First-principles data

According to r²SCAN shifted to the HSE06 gap, KNaBeF4 (space group P21/m) has a n(0) of 1.36, an optical permittivity ε_opt of 1.86, an optical constant n at 589 nm of 1.37, a zero-frequency electronic birefringence Δn(0) of 0.005, a Δn at 589 nm of 0.005 and an Abbe coefficient of 130. According to r²SCAN+U, Ra3CoTa2O9 (space group P-3m1) has a d_NN(Ta–O) of 1.93 Å, a d_NN(Co–O) of 2.18 Å and a d_NN(Ra–O) of 2.92 Å.